Simulation summary

At the PBEsol ΔSCF on r2SCAN+rVV10 geometries level, a surface Si atom (bonded to 3 Si, and to Ru of the adsorbate; 3.2 Å below the adsorbate-free surface's top heavy atom) beside reacted RuO4 (split into ORu (on Si) and 3 × O (on Si)) on NH<sub>2</sub>/H-terminated Si(100)-(2×1) (one of each per dimer, all NH<sub>2</sub> on the same side of the dimer row) (surface coverage 0.85 nm⁻²) (remark: its lab check passed, but had no case like this; other products may be lower) shows a core-level Si 2p3/2 binding energy (from the vacuum level of the adsorbate-free surface, calibrated to one measured line) of 102.98 eV and a core-level Si 2p3/2 binding-energy shift (relative to the substrate's own line) of -0.40 eV.
According to PBEsol ΔSCF on r2SCAN+rVV10 geometries, a Si atom (in a molecule with no bond to the surface; bonded to 2 H and 2 N) of intact adsorbed SiH2(NEt2)2 on β-Si<sub>3</sub>N<sub>4</sub>(0001) termination carrying 6.0 NH<sub>2</sub> + 6.0 NH per nm² (surface coverage 0.67 nm⁻²) (remark: its lab check passed, but had no case like this) has a core-level Si 2p3/2 binding energy (from the vacuum level of the adsorbate-free surface, calibrated to one measured line) of 105.34 eV and a core-level Si 2p3/2 binding-energy shift (relative to the substrate's own line) of 0.79 eV.
At the PBEsol ΔSCF on r2SCAN+rVV10 geometries level, a surface Si atom (bonded to H, Si and Ge, and to C of the adsorbate; 0.1 Å above the adsorbate-free surface's top heavy atom) beside reacted C2H2 (inserted into a surface Ge-Si bond) on H-terminated Si<sub>0.5</sub>Ge<sub>0.5</sub>(100)-(2×1) (one H per dimer atom) (surface coverage 0.82 nm⁻²) (remark: one random arrangement of the alloy; other products may be lower) shows a core-level Si 2p3/2 binding energy (from the vacuum level of the adsorbate-free surface, calibrated to one measured line) of 104.36 eV and a core-level Si 2p3/2 binding-energy shift (relative to the substrate's own line) of 0.28 eV.
At the PBEsol ΔSCF on r2SCAN+rVV10 geometries level, a surface Si atom (bonded to 3 Co and 3 Si, and to Br of the adsorbate; 0.1 Å below the adsorbate-free surface's top heavy atom; one of 2 alike) beside reacted SiBr4 (split into Br2Si (on Co and Si) and 2 × Br (on Co and Si)) on clean Si-Co-Si trilayer-terminated CoSi<sub>2</sub>(111) (surface coverage 0.91 nm⁻²) (remark: its lab check passed, but had no case like this; other products may be lower) shows a core-level Si 2p3/2 binding energy (from the Fermi level, calibrated to one measured line) of 99.57 eV and a core-level Si 2p3/2 binding-energy shift (relative to the substrate's own line) of -0.01 eV.
According to PBEsol ΔSCF on r2SCAN+rVV10 geometries, a surface Si atom (bonded to 6 Ni, and to Nb of the adsorbate; 1.5 Å below the adsorbate-free surface's top heavy atom) beside reacted NbCl5 (split into Cl3Nb (on Ni and Si), Cl (on Si) and Cl (on Ni and Si)) on clean NiSi(010) surface (indexed in Pnma with b as the shortest axis) (surface coverage 0.89 nm⁻²) (remark: its lab check passed, but had no case like this; the thin slab distorts; the surface is metastable, as it has a lower form; other products may be lower) has a core-level Si 2p3/2 binding energy (from the Fermi level, calibrated to one measured line) of 99.50 eV and a core-level Si 2p3/2 binding-energy shift (relative to the substrate's own line) of -0.27 eV.
At the PBEsol ΔSCF on r2SCAN+rVV10 geometries level, a Si atom (in C2H7O3Si; bonded to 3 O, and to O of the surface) of the adsorbed product of the step O-Si(OMe)3* + H2O → O-Si(OH)(OMe)2* + MeOH (earlier: Si(OMe)4 binds at O-H and loses OMe as MeOH) on a-SiO<sub>2</sub> functionalized with OH at 4.1 groups/nm² (surface coverage 0.69 nm⁻²) (remark: its lab check passed, but had no case like this; one small patch, and a learned potential made the glass; the surface is metastable, as it has a lower form; the product may have lower forms) shows a core-level Si 2p3/2 binding energy (from the vacuum level of the adsorbate-free surface, calibrated to one measured line) of 107.98 eV and a core-level Si 2p3/2 binding-energy shift (relative to the substrate's own line) of -0.61 eV.
At the PBEsol ΔSCF on r2SCAN+rVV10 geometries level, a Si atom (bonded to 2 H, and to O and Hf of the surface) of intact adsorbed SiH2 on HfO<sub>2</sub>(-111) (monoclinic, hydroxylated, 2.3 terminal OH nm⁻² + 2.3 bridging OH nm⁻²) (surface coverage 0.76 nm⁻²) (remark: its lab check passed, but had no case like this) shows a core-level Si 2p3/2 binding energy (from the vacuum level of the adsorbate-free surface, calibrated to one measured line) of 104.94 eV.
According to PBEsol ΔSCF on r2SCAN+rVV10 geometries, a Si atom (in SiH2; bonded to 2 H, and to N of the surface) of the adsorbed product of the step SiH3* → SiH2* + H* (earlier: SiH3(NiPr2) dissociates at its bond to NiPr2) on bare, unpassivated (100) TiN (surface coverage 0.86 nm⁻²) (remark: its lab check passed, but had no case like this; the product may have lower forms) has a core-level Si 2p3/2 binding energy (from the Fermi level, calibrated to one measured line) of 100.53 eV.
According to r2SCAN ΔSCF on r2SCAN+rVV10 geometries, a Si atom (bonded to N and 3 C) of intact adsorbed trimethyl(pyrrolidino)silane on bare Cu(111) surface (surface coverage 0.67 nm⁻²) (remark: its lab check passed, but had no case like this) has a core-level Si 2p3/2 binding energy (from the Fermi level, calibrated to one measured line) of 100.80 eV.